DFT results

a-HfO₂ (6.7 OH/nm²), reacted GeCl4 (split into Cl3Ge (on O) and Cl (on Hf)), θ = 0.84 nm⁻²
functional: r2SCAN on r2SCAN+rVV10 geometries
remark: one small patch, and a learned potential made the glass; other products may be lower
ΔE_vac (adsorbate-covered minus adsorbate-free surface): 0.84 eV